| compound | space group | system | functional | remark | density of states within about 0.4 eV of the Fermi energy [states/eV per atom] |
|---|---|---|---|---|---|
| tetragonal Y8Sn5Bi | I-4, no. 82 | - | v2-sregTM | - | 0.673 |
| hexagonal LaPt2Ag3 | P6/mmm, no. 191 | Y substitutional on La (YLa), 1 in 6 | optB88-vdW | - | 0.345 |
| rhombohedral ZrTaCo3Ni | R3m, no. 160 | - | r2SCAN | doubtful: the average over energy may be far from the value at the Fermi level itself, and can even change the other way | 1.077 |
| tetragonal MgLa2Y | P4mm, no. 99 | - | r2SCAN-L | - | 1.338 |